Fm3̄m LaBi(100)/I4/mmm CsAuCl₃(001) interface
functional: r²SCAN+rVV10
remark: this method failed a lab check: work of separation
work of separation: 0.254 J/m²

I-42d CuInSe2(110) on Pm-3m SrTiO3(110)
functional: r²SCAN+rVV10
work of separation: 0.977 J/m²
shortest distance across: 1.99 Å
interface dipole: 0.900 eV

C2/m In₂Ge₂O₇(010)/I4̄2d CuInS₂(101) interface
functional: r²SCAN+rVV10
work of separation: 1.16 J/m²
shortest distance across: 2.11 Å
interface dipole: -0.578 eV

Pm3̄m TaIr₃(100)/I4/mcm Cr₅B₃(001) interface
functional: r²SCAN+rVV10
work of separation: 6.89 J/m²
shortest distance across: 2.45 Å
contact potential: 0.608 eV

I4̄ Ni₃P(110)/Pm3̄m Ti₃AlC(100) interface
functional: r²SCAN+rVV10
work of separation: 3.99 J/m²
shortest distance across: 1.94 Å
contact potential: 0.482 eV

Im3̄m Ra(100)/I4₁/a CaMoO₄(001) interface
functional: r²SCAN+rVV10
remark: this method failed a lab check: work of separation
work of separation: 0.794 J/m²

I4/mmm La₂BiO₂(101)/Fm3̄m InTe(111) interface
functional: r²SCAN+rVV10
work of separation: 0.954 J/m²
shortest distance across: 3.11 Å
contact potential: -2.67 eV

Fm3̄m Rb₂TeCl₆(100)/P6₃mc CdSe(112̄0) interface, coincidence cell 2
functional: r²SCAN+rVV10
work of separation: 0.241 J/m²
shortest distance across: 2.71 Å
interface dipole: -1.24 eV